First-principles data

With DFT-r2SCAN, we obtain for AlBa3In3 (No. 12) a product of resistivity and electron mean free path along the least favourable axis of 144 ×10⁻¹⁶ Ω m².
With r2SCAN+rVV10, we obtain for K2Na(CO3)(HCO3)·2H2O (Pnma) a K_0 of 25 GPa.
With DFT-r2SCAN, we obtain for Ag2AlLa3 (No. 164) a Drude plasma frequency of 2.49 eV, a v_F,rms of 2.76 ×10⁵ m/s, a ρ·λ of 25.2 ×10⁻¹⁶ Ω m², a plasma frequency along the direction where it is lowest of 2.37 eV, a maximum plasma energy ħω_p of 2.54 eV and a ρ × λ (best axis) of 24.4 ×10⁻¹⁶ Ω m².
With r2SCAN+rVV10, we obtain for Cs2I8Mg3 (No. 12) a distance between the nearest magnesium and iodine atoms of 2.89 Å and a distance between the nearest cesium and iodine atoms of 3.73 Å.
Calculations on Au8Mn (No. 139) with DFT-r2SCAN yield a mean atomic volume of 17 Å^3/atom.
Calculations on MgNi2O4 (No. 2) with r2SCAN+U shifted to the HSE06 gap yield a calculated absorption threshold measured from the band-gap energy of 0.06 eV, a direct absorption onset at α = 10 μm⁻¹ of 2.70 eV, a linear absorption coefficient (direct transitions, 589 nm) of 2.3 per μm and a photovoltaic efficiency limit of a 0.5 μm film from direct optical transitions of 19.9 %.
With DFT-r2SCAN, we obtain for Hf2ZrIr2CuAl3 (Amm2) a product of resistivity and electron mean free path along the least favourable axis of 123 ×10⁻¹⁶ Ω m².
Calculations on Ba3Tc2O7 (I4/mmm) with DFT-r2SCAN yield a highest spin moment in any atom-centred sphere of 1.52 Bohr magnetons.
Calculations on AlRu5Si2Zr2 (No. 127) with DFT-r2SCAN yield a K_0 of 215 GPa.
Calculations on Ag2MnF8 (P-3m1) with r2SCAN+U yield an electron effective mass for density of states calculations of 4.2 m₀, an electron effective density of states (Nc) at 300 K of 2.1e+20 cm⁻³, a separation between the lowest conduction band and the next one of the same spin of 0.03 eV, an effective hole mass of 0.56 m₀, a density of states effective mass of holes of 3.6 m₀ and an effective density of states in the valence band at 300 K of 1.7e+20 cm⁻³.
Calculations on Na2SrTe4Th (No. 10) with r2SCAN+rVV10 yield a Te 5p-band center vs. VBM (occupied states) of -1.35 eV.
With r2SCAN+rVV10, we obtain for Bi2La4Te (No. 122) a number of electrons in occupied 6p states per Bi atom of 3.6, an occupied Bi 6p band centre relative to E_F of -2.46 eV, a number of electrons in occupied 5s states per Te atom of 1.6, an occupied Te 5s band centre relative to E_F of -12.05 eV, a number of electrons in occupied 5p states per Te atom of 4.2 and an occupied Te 5p band centre relative to E_F of -3.96 eV.
With r2SCAN+rVV10 shifted to the HSE06 gap, we obtain for DyLaRb2Se4 (No. 10) a refractive index at 589 nm normal to the ab plane of 2.29, a b-axis refractive index at 589 nm of 2.45 and a refractive index along the a axis at 589 nm of 2.45.
With DFT-HSE06, we obtain for Cs3UF8 (P63mc) a calculated energy band gap of 3.8 eV.
Calculations on AlCaGa3Ir (No. 51) with DFT-r2SCAN yield a CIELAB lightness of 79, a CIE 1976 a* coordinate of 0.00, a b* value of -4 and a chroma C* of 4.
Calculations on Mg3Rh4Sn (R-3m) with DFT-r2SCAN yield a real relative permittivity (n² − k²) at 633 nm of -3.8 and an Im(ε) at 633 nm of 16.
Calculations on Zr2Ru5InSi2 (P4/mbm) with DFT-r2SCAN yield an unscreened Drude plasma energy of 2.28 eV, a lowest unscreened intraband plasma energy over electric-field directions of 1.42 eV, a lowest-energy plasmon of 20.25 eV, a solar energy absorption of an opaque layer of 49 %, a daylight transmission at 10 nm thickness of 18 % and a spectral width of the indefinite-permittivity range of 0.00 eV.
With DFT-r2SCAN, we obtain for Pd15Sn4Ti (No. 123) a number of electrons in occupied 5p states per Sn atom of 2.4 and an occupied Sn 5p band centre relative to E_F of -4.39 eV.
With r2SCAN+rVV10 shifted to the HSE06 gap, we obtain for RhAsCl2 (P3m1) a calculated absorption threshold measured from the band-gap energy of 0.40 eV, a direct absorption onset at α = 10 μm⁻¹ of 3.06 eV, a linear absorption coefficient (direct transitions, 589 nm) of 0.00 per μm and a photovoltaic efficiency limit of a 0.5 μm film from direct optical transitions of 5.1 %.
Calculations on Au5Ba4Pt2 (No. 10) with DFT-r2SCAN yield a ΔE_f of -0.8 eV atom⁻¹.
With DFT-r2SCAN, we obtain for Cu2HfSeTe2 (No. 12) a linear pressure coefficient of E_g of -58.3 meV/GPa, a calculated V(dE_g/dV) of 2.70 eV, a calculated dE_g^dir/d ln V of 2.02 eV and a bulk modulus of elasticity of 46.3 GPa.
Calculations on LiTlPaCl6 (P-31c) with r2SCAN+rVV10 shifted to the HSE06 gap yield a direct absorption onset at α = 1 μm⁻¹ of 4.68 eV, a calculated absorption threshold measured from the band-gap energy of 1.28 eV, a direct absorption onset at α = 10 μm⁻¹ of 6.22 eV, a linear absorption coefficient (direct transitions, 589 nm) of 0.00 per μm and a photovoltaic efficiency limit of a 0.5 μm film from direct optical transitions of 0.3 %.
Calculations on ClSc (No. 166) with r2SCAN+rVV10 yield an electric field gradient V_zz at Sc of -1.74 ×10²¹ V/m², a scandium electric field gradient (EFG) asymmetry parameter of 0.00, a Sc NQCC (absolute value) of 9.23 MHz, a highest Sc NQR frequency of 1.98 MHz, an electric field gradient V_zz at Cl of 0.72 ×10²¹ V/m² and a chlorine electric field gradient (EFG) asymmetry parameter of 0.00.
Calculations on AlAs2Cs2Rb (No. 72) with r2SCAN+rVV10 yield an energy separation between the two highest valence bands of 0.33 eV.
Calculations on TaRuRh2 (P4/mmm) with DFT-r2SCAN yield a ratio of absorption cross-section to particle volume for a small sphere suspended in water at wavelengths of 400 to 700 nm of 7.1 μm²/μm³ and a ratio of absorption cross-section to particle volume for a small sphere suspended in water at wavelengths of 700 to 1350 nm of 4.2 μm²/μm³.
With DFT-r2SCAN, we obtain for MgCuAl2 (Cmcm) a spectral width of the indefinite-permittivity range of 0.00 eV and an average interband dielectric loss factor ε″ over the 800–2500 nm band of 32.
Calculations on Si3Ti4V (No. 140) with DFT-r2SCAN yield a real relative permittivity (n² − k²) at 633 nm of 6.0 and an Im(ε) at 633 nm of 17.
With DFT-r2SCAN, we obtain for LiN2NaTi (No. 12) an effective hole mass parallel to b of 0.59 m₀, a hole effective mass at 19° from [101] of 4.1 m₀ and a hole effective mass at 5° from [10−1] of 44 m₀.
Calculations on BaZn5 (P6/mmm) with DFT-r2SCAN yield a reflectance dip wavelength of 720 nm and a reflectivity at the dip wavelength of 61 %.
Calculations on WNi14Ga (P4/mmm) with DFT-r2SCAN yield a mean atomic volume of 11 Å^3/atom.
With r2SCAN+rVV10, we obtain for BiCaFS2 (No. 129) a number of electrons in occupied 2p states per F atom of 5.8 and a F 2p-band center vs. VBM (occupied states) of -5.03 eV.
Calculations on AgCuInZr (No. 216) with DFT-r2SCAN yield a Zr 4d projected DOS at the Fermi level (states/eV per Zr atom) of 0.85, a Cu 3d projected DOS at the Fermi level (states/eV per Cu atom) of 0.072, an Ag 4d projected DOS at the Fermi level (states/eV per Ag atom) of 0.057, an In 5s projected DOS at the Fermi level (states/eV per In atom) of 0.011 and an In 5p projected DOS at the Fermi level (states/eV per In atom) of 0.20.